Computed values

[HSE06] C (space group Fd-3m), B on C's site next to O on C's site, charge -2, spin 1/2, about C1 symmetry, nucleus: C with 4 C at 1.47 to 1.55 Å, 1.47 Å from the atom with the most spin, the lower in isotropic coupling's size of 2 such: ¹³C Fermi contact term a = -26.1 MHz, ¹³C anisotropic hyperfine parameter b (A∥ = a + 2b) = 0.97 MHz, net spin within the atom's Voronoi cell = -0.005 electrons, site-projected net spin of s character (PAW sphere) = -0.004 electrons, local p-channel spin population (PAW-sphere projection) = -0.018 electrons
[BEEF-vdW on rescaled rev-vdW-DF2 geometries] outward O diffusion at NiSi(010) (Ni/Si termination), axes b < a < c, weakest-bound atom of a 10.4 O atoms/nm² adlayer (6 per cell), rest left on the surface, from its most stable site within 2.15 Å below the surface to its most stable surface site (remark: not checked against measurements; a whole plane shifted sideways, so it may depend on the slab's size; metastable, as a structure with another adatom moved lies lower): zero-point-exclusive overall barrier height = 1.10 eV
[r²SCAN+rVV10] H-terminated Si(100)-(2×1) with one H per dimer atom, reaction Si-H* + Ta(NtBu)(NEt2)3 → Si-Ta(NtBu)(NEt2)2* + HNEt2 (ligand exchange on a hydrogen-ended surface), 1.18 nm² supercell (remark: not checked against measurements; crowded by its periodic images): barrier height ΔE‡ referenced to the adsorbed reactant state = 0.76 eV, saddle-point energy relative to the reactant asymptote = -0.17 eV, transition-state energy relative to the adsorbed products = 0.32 eV
[PBEsol] P on the Ru site at the coincidence interface between RuAl(110) and O-terminated α-quartz SiO2(0001), one impurity atom per 1.26 nm², near-coincidence match of 10:6 surface cells, in-plane rotation 0°, misfit accommodated by straining SiO2 1.1% and -1% (remark: the same calculation in r2SCAN missed its lab check; an idealized interface, with no sites tried inside the SiO2; the partner has distorted; the interface was relaxed in a higher electronic state; the conductor would break within itself first; the fracture surfaces are metastable; the bare oxygen-rich face may have a lower form): free-surface minus interface segregation energy per solute atom (Rice-Wang, negative = embrittling), with the solute on the RuAl fracture surface = 0.19 eV
[r2SCAN] Ag at the Ru(0001)/Si-terminated 3C-SiC(111) coincidence interface, one impurity atom per 0.76 nm², near-coincidence match of 4:3 surface cells, in-plane rotation 30°, misfit accommodated by straining SiC 1.4% and 1.4% (remark: this method missed its lab check; an idealized interface, with no sites tried inside the SiC): effect of solute on work of separation, per solute atom, Rice-Wang (positive = cohesion-enhancing, negative = embrittling), Ru-side fracture surface carrying the solute = -0.73 eV, change in work of separation per unit area (solute on the Ru fracture surface) = -0.15 J/m^2
[HSE06] cassiterite (tin dioxide), Ga_Sn-Ga_Sn, energetically preferred configuration in each charge state (remark: the pair may not be bound; not checked against measurements): lowest principal value of the force dipole tensor at defect charge q = -2, Fermi level at the top of the valence band (positive when it dilates the crystal) = -14.7 eV, median eigenvalue of Pij for q = -2 and EF = Ev (positive = lattice expansion) = -8.1 eV, highest principal component of the elastic dipole tensor, P_max (charge state -2, Fermi level at the valence band maximum, positive for expansion of the host) = -7.9 eV
[LDA] tetragonal Hf0.5Zr0.5O2 in P42/nmc with La at 6.25% and Gd at 6.25% of the cation sites and O vacancies at 3.12% of the O sites for charge neutrality, zero pressure, one Hf14Zr14La2Gd2O62 SQS (remark: not checked against measurements; the tetragonal cell is distorted, and is tetragonal only on average): mean optical dielectric constant = 5.28
[HSE06] O vacancy with added H near the amorphous La2O3/amorphous SiO2 interface, a-La2O3 side of interface 1, d = 1.8 Å (remark: one site in one model; the defect moves or rebonds away from this site; a lower structure may be missing; the passivant doesn't stay bonded at the defect; includes a wider rearrangement of the stack; an unsure charge correction; not checked against measurements): energy to release H to an interstitial site 5.5 Å into amorphous La2O3, Fermi level at the VBM of amorphous La2O3 = -0.51 eV, binding energy (positive if bound) relative to interstitial H 5.5 Å into the amorphous La2O3, Fermi level at mid-gap of amorphous La2O3 = -0.25 eV
[HSE06] near-interface Ga dangling bond (3 × N back bonds) with NH2 added, Si3N4 on polar GaN faces, distance from interface 1 0.6 Å, within GaN, (0001) Ga-face in contact with Si3N4 (remark: one site in one model; the site was built around H, so may be tight; a lower structure may be missing; its depth differs with its charge; not checked against measurements): ΔE of passivation with N2 and H2 molecular references at EF = E_midgap(GaN), negative = exothermic = -0.27 eV, passivation reaction energy (negative if exothermic) from NH3, releasing 1/2 H2, Fermi level at mid-gap of GaN = 0.84 eV
[ωB97X-D3(BJ)] the gas-phase protolysis RhCl(PF3)2 + (CH3)2NNH2 → Rh(CH3N(CH3)NH)(PF3)2 + HCl: new Rh–N bond length in the first product = 2.02 Å, Rh–N Mayer bond order in the first product (new bond) = 1.23, Hirshfeld atomic charge of rhodium in product 1 = 0.05 e, d(H–Cl) of the new bond in the second product = 1.28 Å, MBO(H–Cl) for the new bond in the second product = 0.99
[r²SCAN+rVV10] NF3 adsorbed on bare Ni(111), coverage 1.20 per nm², intact (remark: at best metastable, as a reacted form is lower in r2SCAN+rVV10): net Bader charge of the adsorbate = -0.14 e, ΔΦ = -0.27 eV, absolute Hirshfeld spin moment of the adsorbate = 0.00 μB
[r²SCAN molecular dynamics] fluorinated m-HfO2(-111) (18.3 F nm⁻²) after 4.6 nm⁻² O → 2 F exchanges, one impact of a neutral 25 eV Ar atom, normally incident, aimed 0.85 Å from F at depth 2.1 Å and 1.61 Å from Hf at depth 2.9 Å, substrate temperature 0 K, depths relative to the highest substrate atom, negative above it (remark: one trajectory, not a mean): projectile depth after 1.2 fs = -2.51 Å, projectile depth after 7.1 fs = -1.86 Å, projectile depth after 13 fs = -1.21 Å, projectile depth after 18.9 fs = -0.56 Å, projectile depth after 24.8 fs = 0.08 Å, projectile depth after 30.9 fs = 0.70 Å
[HSE06] sinoite (disilicon dinitride oxide), F_O-F_O, energetically preferred configuration in each charge state (remark: the pair may not be bound; its two charges lie on unlike sites or axes; not checked against measurements): (0/-2) charge transition level above the VBM at -1.5% hydrostatic volume change = 4.446 eV, (0/-2) charge transition level above the VBM at +1.5% hydrostatic volume change = 4.495 eV, thermodynamic transition level ε(0/-2) relative to the valence band maximum under -2% biaxial strain in the (001) plane = 4.415 eV, thermodynamic transition level ε(0/-2) relative to the valence band maximum under +2% biaxial strain in the (001) plane = 4.584 eV, thermodynamic transition level ε(0/-2) relative to the valence band maximum, uniaxial stress along [100] giving -1% strain = 4.455 eV, thermodynamic transition level ε(0/-2) relative to the valence band maximum, uniaxial stress along [100] giving +1% strain = 4.474 eV
[r2SCAN] Ta3N5 (space group Cmcm), interstitial Pd: Bader charge on Pd for defect charge state q = +2 = 0.54 e, Bader charge on Pd for defect charge state q = 0 = 0.01 e
[ωB97M-V/SMD//B3LYP-D4] SiH2(OH)-GeH3 + OH⁻ + N(CH3)4⁺ reaction (aqueous, Si-Ge cleavage, SiGe cluster model), explicit solvation by 3 extra waters, 1 molar etchant in preassociated form, associative channel (remark: this method missed its lab check): ΔEel(separated reactants → reactant complex) = -81.7 kJ mol⁻¹, electronic energy of TS1 (Si–O bond formation and H transfer) relative to the separated reactants = -26.9 kJ mol⁻¹, ΔE_elec of the first intermediate (adduct) vs. separated reactants = -65.3 kJ mol⁻¹, electronic energy of the silicon–germanium bond cleavage transition state (TS2) referenced to the infinitely separated reactants = -66.1 kJ mol⁻¹, electronic energy of the second intermediate (bond cleaved, new group on the central atom) relative to the separated reactants = -103.8 kJ mol⁻¹, TS3 electronic energy (H transfer, vs. free reactants) = -74.1 kJ mol⁻¹
[HSE06] wurtzite GaN (space group P63mc), As on N's site next to Fe on Ga's site, charge -1, spin 2, about C1 symmetry, nucleus: Ga with 4 N at 1.90 to 1.96 Å, 3.26 Å from the atom with the most spin: e²qQ/h for ⁶⁹Ga = -14.5 MHz, ηQ = 0.43, net spin within the atom's Voronoi cell = 0.006 electrons, site-projected net spin of s character (PAW sphere) = 0.002 electrons, local p-channel spin population (PAW-sphere projection) = 0.002 electrons, d-projected spin magnetization within the atom's PAW sphere = 0.002 electrons